Within DFT-PBEsol, ZnMgNa2As2 (space group P-4m2, #115) (+2% biaxial strain in the (001) plane, other dimensions held) is found to have a lowest zone-centre optic mode frequency (negative when imaginary) of 92.98 cm⁻¹. HgPbSeTe (space group R3m, #160) was studied in MACE-MPA-0 (machine-learned potential), where its lowest zone-centre optic mode frequency (negative when imaginary) equals 21.41 cm⁻¹.